Simulation summary

compound  system  method  remark  result
amorphous In-Ga oxide (In:Ga = 1:2)  O atom (neighbours Ga at 1.84 Å (which has 3 O), Ga at 1.94 Å (5 O), Ga at 2.04 Å (5 O); 3.88 Å from the defect) at an O vacancy holding one H (charge 0; as H on metal; the missing O was bonded to 3 In and 1 Ga; nearest metals Ga at 1.8 Å, In at 2.2 Å, In at 2.4 Å, In at 2.8 Å and Ga at 3.0 Å)  HSE06 on r2SCAN geometries  a learned potential made the glass; this form is never the stable one in HSE06  integrated s spin density within the atom's PAW sphere 0.008 electrons; n<sub>p</sub>↑ − n<sub>p</sub>↓ within the atomic PAW sphere 0.079 electrons
amorphous In-Ga-Zn-O (In:Ga:Zn = 1:3:6)  Zn atom (neighbours O at 1.88, 1.90 and 2.08 Å; H at 1.76 Å; nearest metal Zn at 2.69 Å; 1.76 Å from the defect) at an O vacancy holding two H (charge +1; as two H on metals; the missing O was bonded to 4 Zn; nearest metals Zn at 1.8 Å, Zn at 2.1 Å, Zn at 2.5 Å, Zn at 2.8 Å and Ga at 3.4 Å)  r²SCAN  a learned potential made the glass; the structure isn't a minimum in HSE06; this form is never the stable one in HSE06  integrated s spin density within the atom's PAW sphere -0.005 electrons; n<sub>p</sub>↑ − n<sub>p</sub>↓ within the atomic PAW sphere 0.006 electrons; d component of the site-projected spin magnetisation (PAW sphere) 0.033 electrons
low-density amorphous InGaZnO<sub>4</sub> (4.75 g/cm³)  In atom (neighbours O at 2.11, 2.12, 2.14, 2.14 and 2.36 Å; nearest metal Ga at 3.03 Å; 5.39 Å from the defect) at an O vacancy holding one H (charge 0; as H on metal; the missing O was bonded to 1 In, 1 Ga and 1 Zn; nearest metals Zn at 1.7 Å, Ga at 1.9 Å, In at 2.8 Å, Ga at 3.2 Å and Zn at 3.7 Å)  LAK on r2SCAN geometries  a learned potential made the glass; it may ionize in a larger cell; this form is never the stable one in HSE06  integrated s spin density within the atom's PAW sphere 0.012 electrons; n<sub>p</sub>↑ − n<sub>p</sub>↓ within the atomic PAW sphere 0.006 electrons; d component of the site-projected spin magnetisation (PAW sphere) 0.001 electrons
amorphous In-Ga-Zn-O (In:Ga:Zn = 1:4:1)  Ga atom (neighbours O at 1.83, 1.85, 1.85 and 1.86 Å; nearest metal Ga at 3.12 Å; 4.41 Å from the defect) at an O vacancy (charge +1; the missing O was bonded to 1 In and 2 Ga; nearest metals Ga at 1.7 Å, Ga at 2.2 Å, In at 2.5 Å, Ga at 3.1 Å and Ga at 3.4 Å)  LAK on r2SCAN geometries  a learned potential made the glass; this form is never the stable one in HSE06  integrated s spin density within the atom's PAW sphere 0.003 electrons; n<sub>p</sub>↑ − n<sub>p</sub>↓ within the atomic PAW sphere 0.004 electrons; d component of the site-projected spin magnetisation (PAW sphere) 0.001 electrons
amorphous InZnO_x (In/Zn = 1/5)  Zn atom (neighbours O at 1.89, 2.00, 2.01 and 2.02 Å; nearest metal Zn at 2.82 Å; 2.85 Å from the defect) at interstitial H (charge 0; as H on metal; nearest metals Zn at 1.7 Å, Zn at 1.7 Å, Zn at 2.5 Å, Zn at 2.9 Å and Zn at 3.0 Å)  LAK on r2SCAN geometries  a learned potential made the glass; the structure isn't a minimum in HSE06; this form is never the stable one in HSE06  integrated s spin density within the atom's PAW sphere -0.002 electrons; n<sub>p</sub>↑ − n<sub>p</sub>↓ within the atomic PAW sphere -0.002 electrons; d component of the site-projected spin magnetisation (PAW sphere) 0.003 electrons
amorphous In-Ga-Zn oxide (In:Ga:Zn = 2:3:1)  In atom (neighbours O at 2.10, 2.15, 2.18, 2.18, 2.25 and 2.39 Å; nearest metal Ga at 3.07 Å; 4.1 Å from the defect) at an O vacancy holding one H (charge 0; as H on metal; the missing O was bonded to 1 In and 2 Ga; nearest metals In at 2.0 Å, Zn at 2.2 Å, In at 3.1 Å, Ga at 3.2 Å and Ga at 3.2 Å)  r²SCAN  a learned potential made the glass; this form is never the stable one in HSE06  integrated s spin density within the atom's PAW sphere 0.008 electrons; n<sub>p</sub>↑ − n<sub>p</sub>↓ within the atomic PAW sphere 0.004 electrons; d component of the site-projected spin magnetisation (PAW sphere) 0.001 electrons
amorphous In-Ga-Zn-O (In:Ga:Zn = 1:1:2)  In atom (neighbours O at 2.10, 2.12, 2.23, 2.24 and 2.26 Å; nearest metal Ga at 3.11 Å; 1.98 Å from the defect) at an O vacancy holding one H (charge 0; as H on metal; the missing O was bonded to 1 In, 1 Ga and 2 Zn; nearest metals In at 2.0 Å, In at 2.0 Å, Zn at 2.1 Å, Ga at 2.6 Å and Zn at 3.3 Å)  r²SCAN  a learned potential made the glass; it may ionize in a larger cell; this form is never the stable one in HSE06  integrated s spin density within the atom's PAW sphere 0.044 electrons; n<sub>p</sub>↑ − n<sub>p</sub>↓ within the atomic PAW sphere 0.029 electrons; d component of the site-projected spin magnetisation (PAW sphere) 0.009 electrons
amorphous In2O3  In atom (neighbours O at 2.04, 2.14 and 2.17 Å; nearest metal In at 3.27 Å; 1.9 Å from the defect) with the most spin in its sphere at an O vacancy (charge +1; the missing O was bonded to 4 In; nearest metals In at 1.9 Å, In at 2.2 Å, In at 2.2 Å, In at 2.7 Å and In at 4.0 Å)  r²SCAN  a learned potential made the glass; it may ionize in a larger cell; this form is never the stable one in HSE06  integrated s spin density within the atom's PAW sphere 0.112 electrons; n<sub>p</sub>↑ − n<sub>p</sub>↓ within the atomic PAW sphere 0.078 electrons; d component of the site-projected spin magnetisation (PAW sphere) 0.004 electrons
amorphous In-Ga-Zn-O (In:Ga:Zn = 1:3:2)  O atom (neighbours Ga at 1.83 Å (which has 3 O), Ga at 1.87 Å (4 O), Zn at 1.99 Å (4 O); 2.79 Å from the defect) at an O vacancy (charge +1; the missing O was bonded to 3 Ga; nearest metals Ga at 1.7 Å, Ga at 1.7 Å, Zn at 3.1 Å, Ga at 3.3 Å and Zn at 3.3 Å)  LAK on r2SCAN geometries  a learned potential made the glass; this form is never the stable one in HSE06  integrated s spin density within the atom's PAW sphere 0.004 electrons; n<sub>p</sub>↑ − n<sub>p</sub>↓ within the atomic PAW sphere 0.054 electrons
amorphous In-Ga-Zn-O (In:Ga:Zn = 1:2:1)  O atom (neighbours Ga at 1.83 Å (which has 4 O), Ga at 1.87 Å (4 O), Zn at 1.97 Å (4 O); 2.59 Å from the defect) at interstitial H (charge 0; as H on metal; nearest metals Zn at 1.9 Å, Ga at 2.7 Å, Ga at 3.0 Å, Ga at 3.2 Å and Zn at 3.4 Å)  LAK on r2SCAN geometries  a learned potential made the glass; the structure isn't a minimum in HSE06; this form is never the stable one in HSE06  integrated s spin density within the atom's PAW sphere 0.004 electrons; n<sub>p</sub>↑ − n<sub>p</sub>↓ within the atomic PAW sphere 0.031 electrons
amorphous In-Ga-Zn-O (In:Ga:Zn = 2:1:1)  O atom (neighbours Ga at 1.93 Å (which has 4 O), In at 2.16 Å (5 O), In at 2.25 Å (6 O), In at 2.38 Å (4 O); 2.67 Å from the defect) at an O vacancy (charge +1; the missing O was bonded to 3 In and 1 Zn; nearest metals In at 1.4 Å, In at 2.5 Å, In at 2.6 Å, Zn at 2.6 Å and Zn at 3.6 Å)  r²SCAN  a learned potential made the glass; it may ionize in a larger cell; this form is never the stable one in HSE06  integrated s spin density within the atom's PAW sphere 0.011 electrons; n<sub>p</sub>↑ − n<sub>p</sub>↓ within the atomic PAW sphere 0.041 electrons
amorphous In-Ga-Zn-O (In:Ga:Zn = 2:1:2)  Zn atom (neighbours O at 1.90 and 1.98 Å; H at 1.61 Å; nearest metal In at 2.82 Å; 1.61 Å from the defect) at an O vacancy holding one H (charge 0; as H on metal; the missing O was bonded to 2 In and 1 Zn; nearest metals Zn at 1.8 Å, In at 2.1 Å, In at 2.4 Å, Zn at 2.9 Å and Ga at 3.6 Å)  r²SCAN  a learned potential made the glass; this form is never the stable one in HSE06  integrated s spin density within the atom's PAW sphere 0.029 electrons; n<sub>p</sub>↑ − n<sub>p</sub>↓ within the atomic PAW sphere 0.057 electrons; d component of the site-projected spin magnetisation (PAW sphere) 0.010 electrons
amorphous In-Ga-Zn-O (In:Ga:Zn = 3:1:1)  O atom (neighbours Zn at 1.95 Å (which has 4 O), In at 2.04 Å (4 O), In at 2.11 Å (6 O); 3.3 Å from the defect) at an O vacancy (charge +1; the missing O was bonded to 2 In and 1 Ga; nearest metals Ga at 1.8 Å, In at 2.0 Å, In at 2.9 Å, In at 3.3 Å and Zn at 3.3 Å)  r²SCAN  a learned potential made the glass; this form is never the stable one in HSE06  integrated s spin density within the atom's PAW sphere 0.004 electrons; n<sub>p</sub>↑ − n<sub>p</sub>↓ within the atomic PAW sphere 0.041 electrons
amorphous In-Ga-Zn-O (In:Ga:Zn = 2:1:3)  O atom (neighbours Zn at 2.01 Å (which has 4 O), In at 2.10 Å (5 O), In at 2.12 Å (3 O); 2.85 Å from the defect) at an O vacancy (charge +1; the missing O was bonded to 1 In and 2 Zn; nearest metals In at 1.4 Å, Zn at 2.5 Å, Zn at 2.8 Å, In at 3.0 Å and Zn at 3.2 Å)  r²SCAN  a learned potential made the glass; this form is never the stable one in HSE06  integrated s spin density within the atom's PAW sphere 0.007 electrons; n<sub>p</sub>↑ − n<sub>p</sub>↓ within the atomic PAW sphere 0.065 electrons
amorphous In-Ga-Zn-O (In:Ga:Zn = 1:1:4)  Zn atom (neighbours O at 1.94, 1.97 and 2.00 Å; nearest metal Zn at 2.95 Å; 1.91 Å from the defect) with the most spin in its sphere at an O vacancy (charge +1; the missing O was bonded to 4 Zn; nearest metals Zn at 1.8 Å, Zn at 1.9 Å, Zn at 2.0 Å, Zn at 3.0 Å and Zn at 3.3 Å)  r²SCAN  a learned potential made the glass; it may ionize in a larger cell; this form is never the stable one in HSE06  integrated s spin density within the atom's PAW sphere 0.086 electrons; n<sub>p</sub>↑ − n<sub>p</sub>↓ within the atomic PAW sphere 0.053 electrons; d component of the site-projected spin magnetisation (PAW sphere) -0.008 electrons
amorphous GaZnO_x (Ga/Zn = 5/1)  O atom (neighbours Ga at 1.82 Å (which has 4 O), Ga at 1.87 Å (4 O), Ga at 2.00 Å (4 O); 2.22 Å from the defect) at an O vacancy (charge +1; the missing O was bonded to 2 Ga and 1 Zn; nearest metals Ga at 1.8 Å, Ga at 2.1 Å, Zn at 2.4 Å, Ga at 2.8 Å and Ga at 3.2 Å)  r²SCAN  a learned potential made the glass; this form is never the stable one in HSE06  integrated s spin density within the atom's PAW sphere 0.011 electrons; n<sub>p</sub>↑ − n<sub>p</sub>↓ within the atomic PAW sphere 0.055 electrons
amorphous GaZnO_x (Ga/Zn = 1/1)  O atom (neighbours Zn at 1.88 Å (which has 4 O), Zn at 1.88 Å (3 O), Zn at 1.88 Å (4 O); 3.33 Å from the defect) at an O vacancy (charge +1; the missing O was bonded to 1 Ga and 3 Zn; nearest metals Zn at 1.6 Å, Zn at 1.7 Å, Zn at 2.4 Å, Ga at 3.1 Å and Ga at 3.3 Å)  LAK on r2SCAN geometries  a learned potential made the glass; this form is never the stable one in HSE06  integrated s spin density within the atom's PAW sphere 0.005 electrons; n<sub>p</sub>↑ − n<sub>p</sub>↓ within the atomic PAW sphere 0.050 electrons
amorphous In-Ga-Zn oxide (In:Ga:Zn = 5:1:3)  In atom (neighbours O at 2.09, 2.11, 2.12, 2.13 and 2.32 Å; nearest metal Zn at 2.97 Å; 2.2 Å from the defect) at an O vacancy (charge +1; the missing O was bonded to 2 In, 1 Ga and 1 Zn; nearest metals Ga at 2.1 Å, In at 2.2 Å, In at 2.5 Å, Zn at 2.5 Å and In at 3.5 Å)  r²SCAN  a learned potential made the glass; the structure isn't a minimum in HSE06; it may ionize in a larger cell; this form is never the stable one in HSE06  integrated s spin density within the atom's PAW sphere 0.012 electrons; n<sub>p</sub>↑ − n<sub>p</sub>↓ within the atomic PAW sphere 0.013 electrons; d component of the site-projected spin magnetisation (PAW sphere) 0.007 electrons
amorphous InZnO_x (In/Zn = 1/2)  In atom (neighbours O at 2.07, 2.07, 2.09 and 2.14 Å; nearest metal Zn at 3.12 Å; 2.29 Å from the defect) at an O vacancy (charge +1; the missing O was bonded to 2 In and 1 Zn; nearest metals Zn at 1.7 Å, In at 1.8 Å, In at 2.3 Å, In at 3.3 Å and Zn at 3.6 Å)  HSE06 on r2SCAN geometries  a learned potential made the glass; this form is never the stable one in HSE06  integrated s spin density within the atom's PAW sphere 0.002 electrons; n<sub>p</sub>↑ − n<sub>p</sub>↓ within the atomic PAW sphere 0.001 electrons; d component of the site-projected spin magnetisation (PAW sphere) 0.002 electrons
amorphous In-Ga-Zn-O (In:Ga:Zn = 10:1:1)  O atom (neighbours Ga at 1.91 Å (which has 4 O), In at 2.12 Å (5 O), In at 2.19 Å (5 O); H at 2.20 Å; 2.2 Å from the defect) at interstitial H (charge 0; as H on metal; nearest metals Zn at 1.7 Å, In at 2.2 Å, In at 2.8 Å, In at 3.0 Å and Ga at 3.2 Å)  LAK on r2SCAN geometries  a learned potential made the glass; the structure isn't a minimum in HSE06; this form is never the stable one in HSE06  integrated s spin density within the atom's PAW sphere 0.007 electrons; n<sub>p</sub>↑ − n<sub>p</sub>↓ within the atomic PAW sphere 0.137 electrons
amorphous InGaO_x (In/Ga = 3/1)  In atom (neighbours O at 2.06, 2.09, 2.09 and 2.10 Å; nearest metal Ga at 3.18 Å; 2.3 Å from the defect) at an O vacancy (charge +1; the missing O was bonded to 4 In; nearest metals In at 2.0 Å, In at 2.3 Å, In at 2.6 Å, In at 3.4 Å and In at 3.9 Å)  r²SCAN  a learned potential made the glass; it may ionize in a larger cell; this form is never the stable one in HSE06  integrated s spin density within the atom's PAW sphere 0.019 electrons; n<sub>p</sub>↑ − n<sub>p</sub>↓ within the atomic PAW sphere 0.013 electrons; d component of the site-projected spin magnetisation (PAW sphere) 0.006 electrons
amorphous InZnO_x (In/Zn = 2/1)  In atom (neighbours O at 2.12, 2.15, 2.19, 2.21, 2.26 and 2.43 Å; nearest metal Zn at 3.11 Å; 5.46 Å from the defect) at an O vacancy holding one H (charge 0; as H on metal; the missing O was bonded to 4 In; nearest metals In at 2.0 Å, In at 2.2 Å, In at 2.2 Å, In at 2.7 Å and Zn at 3.6 Å)  HSE06 on r2SCAN geometries  a learned potential made the glass; it may ionize in a larger cell; this form is never the stable one in HSE06  integrated s spin density within the atom's PAW sphere 0.003 electrons; n<sub>p</sub>↑ − n<sub>p</sub>↓ within the atomic PAW sphere 0.002 electrons; d component of the site-projected spin magnetisation (PAW sphere) 0.001 electrons
amorphous GaZnO_x (Ga/Zn = 1/2)  O atom (neighbours Ga at 1.83 Å (which has 3 O), Zn at 1.92 Å (4 O), Zn at 1.97 Å (4 O); 3.63 Å from the defect) at an O vacancy holding one H (charge 0; as H on metal; the missing O was bonded to 1 Ga and 3 Zn; nearest metals Ga at 2.0 Å, Zn at 2.0 Å, Zn at 2.3 Å, Zn at 2.6 Å and Ga at 3.5 Å)  HSE06 on r2SCAN geometries  a learned potential made the glass; this form is never the stable one in HSE06  integrated s spin density within the atom's PAW sphere 0.009 electrons; n<sub>p</sub>↑ − n<sub>p</sub>↓ within the atomic PAW sphere 0.063 electrons
amorphous In-Ga-Zn-O (In:Ga:Zn = 3:2:1)  In atom (neighbours O at 2.11, 2.12, 2.17, 2.17 and 2.21 Å; nearest metal Ga at 3.06 Å; 2.15 Å from the defect) at an O vacancy (charge +1; the missing O was bonded to 1 In and 2 Ga; nearest metals In at 2.1 Å, Ga at 2.2 Å, Ga at 2.4 Å, Ga at 3.2 Å and In at 3.8 Å)  r²SCAN  a learned potential made the glass; this form is never the stable one in HSE06  integrated s spin density within the atom's PAW sphere 0.003 electrons; n<sub>p</sub>↑ − n<sub>p</sub>↓ within the atomic PAW sphere 0.003 electrons; d component of the site-projected spin magnetisation (PAW sphere) 0.002 electrons